Calculations on BaRbBr$_{3}$ (Pmmn) with r²SCAN+rVV10 yield a calculated widest DOS gap near the Fermi level E$_{F}$ of 4.641 eV and a calculated energy separation between the highest filled and lowest empty states of 4.641 eV.
With r²SCAN, we obtain for a neutral titanium antisite on the zinc site in B2 ZnTi (Pm$\bar{3}$m) (32-atom supercell) an average outward breathing displacement of the defect's nearest neighbours of 0.037 Å and a maximum atomic displacement in the host lattice of 0.064 Å.